Simulation summary

When $\mathrm{Cu_{Ru}}$ in TiRuFeAl (F$\bar{4}$3m, #216) (1 out of 8) is calculated with PBEsol+DMFT, the largest screened d-shell local moment in the paramagnetic phase is 0.537 Bohr magnetons and the max. d-shell μ$_{inst}$ is 1.763 Bohr magnetons.